Simulation summary

TiAl5 (space group P4/nmm, No. 129); DFT-r2SCAN; cell volume per atom 15.8 Å3/atom
layered LiCrO2 (space group R-3m); r2SCAN+U; density 4.33 g/cm3; energy relative to the most stable decomposition products -139 meV/atom
delafossite LaCuO2; DFT-r2SCAN; stabilisation energy of the self-trapped hole relative to the delocalised hole 0.42 eV; hole polaron level above the VBM 1.02 eV
PtRuSbTe3 (001) surface (space group P2_1, No. 4), slab: large; DFT-r2SCAN; r2SCAN Ead(NH3) -1.06 eV
Co2Mn4O11 (space group P-1, No. 2); r2SCAN+U; modulus of rigidity (G) 138 GPa; modulus of elasticity in tension 342 GPa
VW (015) surface (space group Imma, No. 74); DFT-r2SCAN; specific surface energy 3.47 J/m^2
Nb7C6 (space group R-3, No. 148); DFT-r2SCAN; bulk modulus 251 GPa
Zr6Pb2C3Bi4 (space group C2/m, No. 12); SCAN; theoretical energy band gap 0.00 eV
La6Sc4Ga3Al2BO24 (space group I-42d, No. 122); DFT-HSE06; theoretical energy band gap 4.68 eV
Si6C6H7 (space group Cc, No. 9); DFT-r2SCAN; density 2.02 g/cm3; energy relative to the most stable decomposition products 49 meV/atom; cohesion energy 4.94 eV atom⁻¹
Li17Zr9N17 (space group P3m1); DFT-HSE06; theoretical energy band gap 1.54 eV
EuYPd6 (space group P4/mmm, No. 123); DFT-r2SCAN (remark: the magnetic order is undecided); largest atom-resolved magnetic moment 6.49 μ_B; Js 0.00 T; magnitude of the spin polarization at the Fermi level 0.00 %; energy of the lowest non-ferromagnetic order relative to the ferromagnetic state -2 meV per magnetic atom